Calculated properties

## 2-atom Fe cluster on the bare, p(2×2)-reconstructed Ge(100) surface with buckled dimers, lowest form found, including any reaction with the surface
r²SCAN+rVV10 results
remark: this method missed its lab check; an atom lies within the surface; it reacts with the surface, and a lower structure may well be missing
per-atom energy with the bulk metal as zero: 1.07 eV
energy released per atom on forming the adsorbed cluster from free gas-phase atoms (positive if exothermic): 3.82 eV